Computed values

We ran r2SCAN+rVV10 on the etch step (*Si)(*SiH)SiF2 + HF(g) + H2O(g) → (*Si)SiF3 + *SiH2 + H2O(g) (HF breaking the Si-Si chain bond, with H2O as the proton's relay; once the site has reacted with 1 HF) on H/Si(110) at a coverage of one H on every top-layer Si atom (in-plane cell area of 1.25 nm²) and found that its ΔZPE‡ (relative to the adsorbed state) is -0.11 eV, its zero-point vibrational energy (ZPVE) contribution to the transition state energy relative to isolated reactants is 0.05 eV, its zero-point energy correction to the co-adsorption energy of the two reactant molecules is 0.16 eV and its ΔZPE of reaction (isolated reactants to isolated products) is 0.06 eV.

When the reaction SiH4(g) → SiH3* + H* (dissociative adsorption) at the two atoms of one dimer (bare Ge and bare Ge) on otherwise H-covered Si(001)-2×1 (2.36 nm² cell) is calculated with r2SCAN+rVV10, the ΔZPE‡ (transition state minus adsorbed state) is -0.04 eV, the zero-point vibrational energy (ZPVE) correction to the TS energy, relative to the separated reactants is 0.00 eV, the ZPE correction to the adsorption energy of the unreacted adsorbed state is 0.03 eV and the zero-point vibrational energy (ZPVE) correction to the reaction energy of the product relative to the separated reactants is 0.04 eV.

When the etch step (*O)3Si(OH) + HF(g) + HF(g) → (*O)2SiF(OH) + *OH + HF(g) (HF breaking the Si-O back bond, with a second HF as the proton's relay) on α-cristobalite SiO2(101) with 4.9 single silanols per nm² (1.63 nm² cell) is calculated with r2SCAN+rVV10, the zero-point energy correction to the activation barrier, relative to the adsorbed state is -0.07 eV, the ZPE correction to ETS (referenced to separated reactants) is 0.11 eV, the zero-point correction to the co-adsorption energy of both molecules before reaction is 0.18 eV and the ΔZPE of reaction (separated reactants → separated products) is 0.12 eV.